First-principles data

formula & space group & case & theory & remark & result \\
\hline
L11 PtCu & R-3m & - & revPBE & doubtful & DOS near E_F (about ±0.4 eV) 0.507 states/eV per atom \\
cubic LiPd2Sn & Fm-3m & neutral vacancy on the Pd sublattice, 32-atom supercell & vdW-DF-cx & - & DOS near E_F (about ±0.4 eV) 0.386 states/eV per atom \\
hexagonal S4TaW & P-6m2 & Cl replacing S (next to 3 Ta), substituted fraction x = 1/16 & optB86b-vdW & - & DOS near E_F (about ±0.4 eV) 0.249 states/eV per atom \\
Ti4GaAl3 & Cmmm & neutral Al vacancy (next to 3 Al, 1 Ga and 8 Ti), 32-atom cell & GGA-PBE & - & DOS near E_F (about ±0.4 eV) 0.874 states/eV per atom \\
tetragonal CoFe4Mn2Ni & P4mm & - & r²SCAN & - & DOS near E_F (about ±0.4 eV) 0.615 states/eV per atom; spin polarization ratio near the Fermi energy -52.42 %; largest local spin magnetic moment μ_spin 3.433 Bohr magnetons; mixing energy relative to MnFe2Co and MnFe2Ni in the P4mm structure -7.632 meV/atom \\
tetragonal lutetium nickel borocarbide & I4/mmm & - & r²SCAN+rVV10 & doubtful & DOS near E_F (about ±0.4 eV) 0.391 states/eV per atom \\
rhombohedral silver tin diselenide & R-3m & Ga replacing Sn, substituted fraction x = 1/7 & GGA-PBEsol & - & DOS near E_F (about ±0.4 eV) 0.282 states/eV per atom \\
hcp cobalt metal & P63/mmc & substitutional Fe dopant, substituted fraction x = 1/36 & r²SCAN & - & DOS near E_F (about ±0.4 eV) 0.804 states/eV per atom; spin polarization ratio near the Fermi energy -67.07 %; net magnetic moment of the simulation cell (spin only) 61.67 Bohr magnetons; largest local spin magnetic moment μ_spin 2.815 Bohr magnetons \\
orthorhombic N4ScTi3 & Cmmm & C replacing N (next to 1 Sc and 5 Ti), 25% C doping & r²SCAN & - & DOS near E_F (about ±0.4 eV) 0.293 states/eV per atom \\
NaLiPt4 & F-43m & - & GGA-PBE & doubtful & DOS near E_F (about ±0.4 eV) 0.403 states/eV per atom \\
In2GaTe3 & P-3m1 & Sn substituting for In, 25% Sn & optB88-vdW & - & DOS near E_F (about ±0.4 eV) 0.423 states/eV per atom \\
BaCaPd4As4 & I4/mmm & - & LDA & - & DOS near E_F (about ±0.4 eV) 0.465 states/eV per atom \\
tetragonal lanthanum carbide & I4/mmm & Ba replacing La, substituted fraction x = 1/8 & GGA-PBE & - & DOS near E_F (about ±0.4 eV) 0.326 states/eV per atom \\
tetragonal Fe2GeO4 & I41/amd & Bi replacing Ge, substituted fraction x = 1/4 & GGA-PBEsol & - & DOS near E_F (about ±0.4 eV) 0.432 states/eV per atom; spin polarization ratio near the Fermi energy -85.91 %; net magnetic moment of the simulation cell (spin only) 33 Bohr magnetons; largest local spin magnetic moment μ_spin 3.632 Bohr magnetons \\
tetragonal GeIrPd & P4/nmm & neutral vacancy on the Ir sublattice, 24-atom supercell & r²SCAN & - & DOS near E_F (about ±0.4 eV) 0.560 states/eV per atom \\
tetragonal AgAl2Co & P4/mmm & Au replacing Ag, at a (001) biaxial strain of -3% (ordered structure's axes), site fraction 1/8 & GGA-PBEsol & - & DOS near E_F (about ±0.4 eV) 0.407 states/eV per atom; spin polarization ratio near the Fermi energy 8.87 %; net magnetic moment of the simulation cell (spin only) 2.985 Bohr magnetons; largest local spin magnetic moment μ_spin 0.379 Bohr magnetons \\